Computed values

Q: What does transition-state theory on rev-vdW-DF2//r2SCAN+rVV10 give for MoO2Br2 adsorbed on a full inhibitor layer of (dimethylamino)trimethylsilane (bound by SiMe3(NMe2) + H* → SiC3H9* + C2H7N; 2.7 per nm²), less one molecule per cell, on amorphous Al<sub>2</sub>O<sub>3</sub> surface bearing 7.2 OH groups per nm² (surface cell area 1.11 nm²) (remark: not checked against measurements; one patch of a glass that a learned potential made; the slab has a lower form; with estimated vibrations)?
A: The Arrhenius activation energy of molecular desorption (400 °C) is 1.22 eV, the log10 of the rate constant of molecular desorption in s⁻¹ (250 °C) is 5.6, the log10 of the rate constant of molecular desorption in s⁻¹ (400 °C) is 8.3 and the log10 of the rate constant of molecular desorption in s⁻¹ (550 °C) is 9.9.

Q: What does transition-state theory on rev-vdW-DF2//r2SCAN+rVV10 give for MoOCl4 adsorbed on a full inhibitor layer of butanethiol (bound by BuSH → C4H9S* + ½ H2; 5.9 per nm²) on bare Mo(110) (1.54 nm² cell) (remark: not checked against measurements; each molecule is taken to wait as the bound ion; it binds more strongly between the inhibitors; the adsorbed precursor is ionized, so this holds only at about one per cell; with estimated vibrations)?
A: The Arrhenius activation energy of molecular desorption (400 °C) is 1.49 eV, the log10 of the rate constant of molecular desorption in s⁻¹ (250 °C) is 2.2, the log10 of the rate constant of molecular desorption in s⁻¹ (400 °C) is 5.4 and the log10 of the rate constant of molecular desorption in s⁻¹ (550 °C) is 7.4.

Task: estimate the transition-state theory on r2SCAN+rVV10 result for PH3 adsorbed on a-Si<sub>3</sub>N<sub>4</sub> with an areal density of 4.3 per nm² for NH<sub>2</sub> and 4.3 per nm² for NH (surface cell area 1.16 nm²) (remark: not checked against measurements; one patch of a glass that a learned potential made; the slab has a lower form).
Answer: Arrhenius activation energy of molecular desorption (250 °C) 0.22 eV, log10 of the prefactor of molecular desorption in s⁻¹ (250 °C) 14.9, log10 of the rate constant of molecular desorption in s⁻¹ (150 °C) 12.2, log10 of the rate constant of molecular desorption in s⁻¹ (250 °C) 12.8 and log10 of the rate constant of molecular desorption in s⁻¹ (350 °C) 13.1

Task: estimate the transition-state theory on r2SCAN+rVV10 result for tricarbonyl(1,3-cyclohexadiene)ruthenium adsorbed on a full inhibitor layer of trimethoxy(propyl)silane (bound by Si(nPr)(OMe)3 + H* → SiC5H13O2* + CH4O; 2.8 per nm²), less one molecule per cell, on amorphous SiO<sub>2</sub> surface bearing 4.1 OH groups per nm² (surface cell area 1.45 nm²) (remark: not checked against measurements; one patch of a glass that a learned potential made; the slab has a lower form; with estimated vibrations).
Answer: Arrhenius activation energy of molecular desorption (250 °C) 0.60 eV, log10 of the prefactor of molecular desorption in s⁻¹ (250 °C) 18.1, log10 of the rate constant of molecular desorption in s⁻¹ (150 °C) 10.9 and log10 of the rate constant of molecular desorption in s⁻¹ (250 °C) 12.3